{"formula": "triclinic In5Ga3Te2Se6", "sg": "P1, #1", "case": "chlorine at the selenium position (site 3 of 6), 1-in-12 replacement", "xc": "rVV10", "ΔE_sub [eV]": 0.1}
{"formula": "tetragonal yttrium orthoniobate", "case": "indium at the yttrium position, 1-in-8 replacement", "xc": "DFT-LDA", "remark": "doubtful: it includes the strain energy of another functional's geometry", "ΔE_sub [eV]": 6.2}
{"formula": "hexagonal LaPtAs", "sg": "P-6m2, #187", "case": "barium at the lanthanum position, 1-in-12 replacement", "xc": "vdW-DF-C09", "remark": "doubtful: it includes the strain energy of another functional's geometry", "ΔE_sub [eV]": 0.8}
{"formula": "tetragonal strontium titanium trioxide", "case": "tellurium at the titanium position, 1-in-8 replacement", "xc": "DFT-LDA", "remark": "doubtful: it includes the strain energy of another functional's geometry", "ΔE_sub [eV]": 8.1}
{"formula": "LaCuHf2N4", "sg": "Cmcm", "case": "P substituting for N (next to 4 Hf), 1 in 16", "xc": "HSE", "ΔE_sub [eV]": 1.6}
{"formula": "triclinic CaAu10Ag2", "sg": "P-1, #2", "case": "lithium at the silver position, 1-in-4 replacement", "xc": "HSE", "ΔE_sub [eV]": -1.1}
{"formula": "orthorhombic La2Ni3PtGe4", "sg": "C222, #21", "case": "aluminum at the germanium position (site 1 of 3), 1-in-12 replacement", "xc": "GGA-PBEsol", "ΔE_sub [eV]": 0.2}
{"formula": "orthorhombic vanadium(II) selenide", "sg": "Cmcm, #63", "case": "gold at the vanadium position, 1-in-16 replacement", "xc": "PET-OMat-S (machine-learned potential)", "remark": "doubtful", "ΔE_sub [eV]": 1.4}
{"formula": "rhombohedral Sb2Se2Te", "sg": "R-3m, #166", "case": "ruthenium at the antimony position, 1-in-14 replacement", "xc": "r2SCAN+rVV10", "remark": "doubtful", "ΔE_sub [eV]": 0.4}
{"formula": "rhombohedral SrMg2Pt", "sg": "R3m, #160", "case": "iron at the platinum position, 1-in-8 replacement", "xc": "MACE-MPA-0 (machine-learned potential)", "ΔE_sub [eV]": 3.6}
{"formula": "orthorhombic PtNi2Cu5", "sg": "Pbam, #55", "case": "zinc at the platinum position, 1-in-4 replacement", "xc": "r²SCAN", "ΔE_sub [eV]": -0.1}
{"formula": "tetragonal AcZnPO", "sg": "P4/nmm, #129", "case": "silicon at the phosphorus position, 1-in-8 replacement", "xc": "r2SCAN+D3(BJ)-ATM", "ΔE_sub [eV]": 2.1}
{"formula": "HgO", "sg": "P3221", "case": "Co substituting for Hg, 1 in 12", "xc": "r²SCAN", "remark": "doubtful: it includes the strain energy of another functional's geometry", "ΔE_sub [eV]": -0.8}
{"formula": "tetragonal triiron aluminide", "sg": "P4/mmm, #123", "case": "cobalt at the iron position (next to 4 Al and 10 Fe), 1-in-24 replacement", "xc": "GGA-PBEsol", "ΔE_sub [eV]": -0.3}
{"formula": "cubic Ti6ZnBi", "sg": "Pm-3, #200", "case": "antimony at the bismuth position, 1-in-4 replacement", "xc": "GGA-PBEsol", "ΔE_sub [eV]": -1.1}
{"formula": "pyrite-type PdN2", "sg": "Pa-3", "case": "Lu substituting for Pd, 1 in 8", "xc": "GGA-PBEsol", "remark": "doubtful", "ΔE_sub [eV]": -3.0}
{"formula": "orthorhombic Ba2Pd4InSn3", "sg": "C222, #21", "case": "gold at the palladium position (site 2 of 3), 1-in-12 replacement", "xc": "PET-MAD-S 1.6 (machine-learned potential)", "ΔE_sub [eV]": 0.4}
{"formula": "monoclinic ordered Cd0.6Hg0.4Te", "sg": "Cm, #8", "case": "arsenic at the tellurium position (next to 4 Cd), 1-in-15 replacement", "xc": "HSE", "remark": "doubtful: it includes the strain energy of another functional's geometry", "ΔE_sub [eV]": 1.8}
{"formula": "trigonal RbScGeBr6", "sg": "P312, #149", "case": "cadmium at the scandium position, 1-in-6 replacement", "xc": "r2SCAN+D3(BJ)", "remark": "doubtful: it includes the strain energy of another functional's geometry", "ΔE_sub [eV]": 5.0}
{"formula": "tetragonal La12AgAl3", "sg": "P4/mmm, #123", "case": "germanium at the aluminum position (site 2 of 2), 1-in-6 replacement", "xc": "HSE", "ΔE_sub [eV]": -0.8}
{"formula": "monoclinic ZnBF5", "sg": "C2/c, #15", "case": "gold at the zinc position, 1-in-4 replacement", "xc": "r2SCAN+D4", "remark": "doubtful: it includes the strain energy of another functional's geometry", "ΔE_sub [eV]": 5.2}
{"formula": "α-cadmium diphosphide", "case": "nickel at the phosphorus position (site 2 of 2), 1-in-16 replacement", "xc": "r²SCAN", "ΔE_sub [eV]": 1.9}
{"formula": "YAgZrS4", "sg": "Imma", "case": "I substituting for S (next to 1 Ag, 2 Y and 1 Zr), 1 in 16", "xc": "DFT-LDA", "remark": "doubtful: it includes the strain energy of another functional's geometry", "ΔE_sub [eV]": 0.5}
{"formula": "Ga3NAs2", "sg": "C2221", "case": "Ge substituting for Ga (next to 2 N), 1 in 12", "xc": "HSE", "ΔE_sub [eV]": 1.9}
{"formula": "orthorhombic SrPd2SnAs", "sg": "Cmme, #67", "case": "silicon at the arsenic position, 1-in-6 replacement", "xc": "AM05", "remark": "doubtful: it includes the strain energy of another functional's geometry", "ΔE_sub [eV]": 0.2}
{"formula": "A15 Cr3Pt", "case": "manganese at the platinum position, 1-in-8 replacement", "xc": "DFT-LDA", "remark": "doubtful: it includes the strain energy of another functional's geometry", "ΔE_sub [eV]": 0.0}
{"formula": "tetragonal La8Rh5Co", "sg": "I-4, #82", "case": "ruthenium at the rhodium position (site 1 of 2), 1-in-10 replacement", "xc": "DFT-LDA", "remark": "doubtful: it includes the strain energy of another functional's geometry", "ΔE_sub [eV]": 1.2}
{"formula": "orthorhombic ordered ZnS0.75Te0.25", "sg": "Amm2, #38", "case": "bismuth at the tellurium position, 1-in-4 replacement", "xc": "GGA-PBEsol", "remark": "doubtful", "ΔE_sub [eV]": 2.0}
{"formula": "Zr2Si", "sg": "I4/mcm", "case": "Co substituting for Zr, 1 in 16", "xc": "HSE", "remark": "doubtful: it includes the strain energy of another functional's geometry", "ΔE_sub [eV]": 2.3}
{"formula": "rhombohedral KLa2TaO6", "sg": "R3, #146", "case": "barium at the potassium position, 1-in-4 replacement", "xc": "GGA-PBEsol", "ΔE_sub [eV]": -0.6}
{"formula": "triclinic Ba2NiTe4O10Cl2", "sg": "P-1, #2", "case": "arsenic at the oxygen position (site 5 of 5), 1-in-20 replacement", "xc": "GGA-PBEsol", "ΔE_sub [eV]": 4.4}
{"formula": "Ti3AlC2", "sg": "P63/mmc", "case": "Pb substituting for Ti (6-fold site), 1 in 24", "xc": "PET-OMat-S (machine-learned potential)", "ΔE_sub [eV]": 8.6}